First-principles data

Task: estimate the PET-OMat-S (machine-learned potential) result for N substituting for C (site 2 of 2) in Nb4C3 (space group R-3m) (1 in 12).
Answer: energy of substitution -1.2 eV